DFT results

Compound	Case	Theory	Effective coordination number of Al	Average length of bonds to Al [Å]	Effective coordination number of Y	Average length of bonds to Y [Å]	Effective coordination number of N	Average length of bonds to N [Å]
layered hexagonal AlN (layers constrained to be planar) with 8.33% of the cations replaced by Y atoms that fill adjacent basal planes one after another	no external stress, supercell composition Al44Y4N48	r²SCAN+rVV10	4.6	1.960	4.8	2.166	4.5	1.969